First-principles data

With r²SCAN+rVV10, we obtain for SrRh₃Ge₂(213̄1) surface (P6/mmm) an electron work function of 4.0 eV.
With r²SCAN, we obtain for V₁₂Mo₂₄AlC₂₄ (R3̄) (without spin polarization) a volumetric mass density of 7.93 g/cc, a cohesive energy of 6.38 eV/atom and a D(EF) of 0.499 per eV per atom.
With r²SCAN+rVV10, we obtain for Cd₄BeTe₅(210) surface (I4̄) a VBM depth below vacuum of 5.5 eV.
With r²SCAN+rVV10, we obtain for Nb₃Ag₂ (I4/mmm) a compression modulus of 161 GPa.